Calculated properties

## conversion of the ring species cyclo[C(CH2)CHCHCHCH]* to cyclo[C(CH)CHCHCHCH]* with release of H* onto Hf/N-terminated HfN(100)
optB88-vdW//rev-vdW-DF2 results
remark: the same calculation in rev-vdW-DF2 missed its lab check
ETS − EIS, with the adsorbed reactant as initial state: 1.75 eV
apparent activation barrier, referenced to the gas-phase reactant: -1.69 eV

## amorphous GeS2, reaction S-S + H2O → S-OH + H-S of one molecule with one S-S bond, at one 2.02 Å bond picked as typical, with the attacked S bonded to 1 S and 1 Ge, and the leaving S to 1 S and 1 Ge at an angle of 105° to the bond
r2SCAN+rVV10 results
remark: a learned potential made the glass
ΔE_ZPE (free gas + empty glass → pre-reactive complex): 0.05 eV
ZPE correction to ΔE_rxn (relative to the separated gas molecule and glass): 0.01 eV

## K_Ta substitutional defect in amorphous Ni50Ta50, arithmetic mean over sites
DFT-r2SCAN results
remark: not checked against measurements; a learned potential made the glass; only 2 sites gave a value
substitution energy relative to bulk K and bulk Ta: 5.62 eV

## first intermediate in the aqueous cleavage of the Si-Si bond of Si(OH)3-Si(SiH3)3 (a cluster model of silicon) by HF, 3 further explicit waters, etchant at 1 mol/L, associative path; at this point: adduct
B3LYP-D4/C-PCM results
Si-Si bond distance (bond to the leaving group): 2.358 Å
silicon–fluorine distance in the new bond: 1.766 Å
entering group–reaction centre–leaving group bond angle: 89 deg

## HfO2 (Pca21), complex of a hydrogen interstitial and tantalum incorporated on the hafnium sublattice, charge -1, C1 symmetry, atom: the defect's H, with 1 Ta, 2 Hf and 3 O as neighbours
DFT-r2SCAN results
ωE (stiffest axis, all other atoms clamped): 1684 cm⁻¹
second-highest vibrational wavenumber from the single-atom partial Hessian (all other atoms frozen): 1453 cm⁻¹
single-atom vibrational frequency in the softest direction with all other atoms frozen: 976 cm⁻¹

## Zr silicate Zr-O scission by HF with H3O⁺ (aqueous, cluster model Zr(OSiH3)2(OH)-OSiH3), with 3 extra explicit solvent waters and 1 molar etchant (already assembled), an alternative to the lowest-lying pathway found, new ligand first attaches to the metal center
LC-ωPBE-D3(BJ)/SMD//B3LYP-D4 results
remark: this method missed its lab check; the metal has fewer neighbors than in many solids, so may react far more easily than its film; the metal may hold too few waters; ωB97M-V's barriers on metals are below measured ones; forms with a further bridge, which can be much lower, were left out
Gibbs free energy barrier at 25 °C (largest rise from the reactants or any preceding minimum): 34.4 kJ mol⁻¹

## otherwise clean GaN(10-10), reaction NH3(g) + CH3* → NH2* + CH4(g) (exchange with a surface group; the molecule's H atom bonds to the surface group's C atom, and the rest of the molecule stays on the surface) at a surface Sc atom next to N, a neighbouring N bears H, 1.32 nm² cell
HSE06-D3(BJ)//r2SCAN+rVV10 results
remark: not checked against measurements
E_ads before reaction (negative = bound): -1.73 eV
reaction energy ΔE, separated reactants → separated products: -1.86 eV
ΔE_rxn from the separated reactants to the adsorbed products, prior to desorption: -2.23 eV
energy cost of desorbing the gaseous product from the surface: 0.37 eV

## reaction CCHCHCHC* → CHCHCHC* + C* on Ru/Si-terminated CsCl-type RuSi(110) precovered with 14.4 Si per nm², slab area 0.97 × 10⁻¹⁴ cm² per cell
optB88-vdW//rev-vdW-DF2 results
remark: not checked against measurements; the surface itself rearranges
ΔE_rxn (species adsorbed separately): 0.49 eV

## (100) face of bare copper, ordered monolayer of the alcohol C4H10O (R-OH → RO* + ½ H2, R = butyl), 2-molecule cell, 4.51 molecules/nm²
BEEF-vdW on rev-vdW-DF2 geometries results
remark: this kind of calculation missed its lab check; such changes were mostly too negative
work-function modification Δϕ due to the coating: -1.00 eV

## amorphous In-Ga oxide (In:Ga = 1:2), O atom (bonded to 2 In and 1 Ga; 2.98 Å from the defect) at an O vacancy (charge +2; the missing O was bonded to 1 In and 2 Ga; nearest metals Ga at 1.7 Å, Ga at 2.0 Å, In at 2.5 Å, Ga at 3.0 Å and Ga at 3.0 Å)
DFT-r2SCAN results
remark: not checked against measurements; a learned potential made the glass; without the cell's charged background, about 0.2 eV higher per unit of positive charge; with the core hole its sign may differ
ΔEB(O 1s, initial state) with respect to the pristine-film O average: 0.11 eV
initial-state contribution to the O 1s binding energy shift, referenced to the same atom with no defect present: -0.16 eV

## anatase TiO2 (I41/amd), copper incorporated on the titanium sublattice, total spin moment of 3 μB in the 0 charge state and 2 μB in the -1 charge state
DFT-r2SCAN results
remark: the same atoms are lower as another defect; the host itself traps this carrier about as well; this method missed its lab check
charge-state transition level (0/-1) referenced to the VBM: 0.17 eV
charge-state transition level (0/-1) under the CBM: 2.36 eV

## interstitial H in amorphous In-Sn oxide (In:Sn = 1:1)
HSE06 (relaxed in HSE06) results
remark: a learned potential made the glass; not checked against measurements; in r2SCAN it would probably ionise first at some sites; a larger cell would probably lower r2SCAN's barrier at some sites
std. dev. of the lowest single-hop energy barrier over sites, H migration among metal sites, charge state -1: 0.33 eV

## gaseous GaMeI, name: iodo(methyl)gallium
binary-encounter-Bethe (BEB) theory on Hartree-Fock orbitals with an ωB97M-V threshold results
remark: this method missed its lab check
total electron-impact ionization cross section at the peak: 11.6 Å²

## NiAl (Pm-3m), randomly placed Rh atoms on Ni sites, 2.8 per 100 lattice sites, or 6% of the Ni sites
DFT-PBEsol results
closest Rh···Rh contact: 2.89 Å
smallest separation between any rhodium atom and its nearest nickel neighbour: 2.83 Å
smallest separation between any rhodium atom and its nearest aluminum neighbour: 2.50 Å
closest Ni···Ni contact: 2.83 Å
smallest separation between any nickel atom and its nearest aluminum neighbour: 2.44 Å
closest Al···Al contact: 2.79 Å

## initially bare tetragonal SrTiO3(001), SrO-ended, after replacing 2.5 O per nm² by 2 Br each, removal of one surface atom as SrBr2(g), 1.21 nm² cell
HSE06//r2SCAN+rVV10 results
remark: not checked against measurements; a rebuilt layer, which a real surface needn't reach; an upper bound
removal energy of the most easily removed site found, with surface species providing any ligands: 2.90 eV

## bulk AgCl crystal (Fm-3m), etch reaction AgCl(s) + CH3OH(g) → Ag(OCH3)(g) + HCl(g)
rev-vdW-DF2//r2SCAN+rVV10 results
remark: only r2SCAN+rVV10 has a lab check's verdict
net reaction energy per atom removed: 3.43 eV